Calculated properties

| compound | symmetry | system | theory | remark | result |
|---|---|---|---|---|---|
| Ba2C2Br | C2/c | - | SCAN | doubtful: it includes the strain energy of another functional's geometry | energy of formation -0.96 eV per atom |
| Pt2NiAl3 | R3m | neutral platinum vacancy defect (next to 5 Al and 3 Ni), 24-atom supercell, elemental reference states | DFT-PBEsol | - | defect formation energy 2.58 eV |
| BaGaAl | P-6m2 | (11-20) surface, 4.4 Å thick layer | DFT-r2SCAN | doubtful: the gap is so narrow that the bands may be crossed or inverted | theoretical smallest direct gap 0.078 eV |
| Sc4CSb2 | I4/mmm | neutral H interstitial, 35-atom cell | r2SCAN+D3(BJ)-ATM | - | density of states within about 0.4 eV of the Fermi level 0.673 states/eV per atom |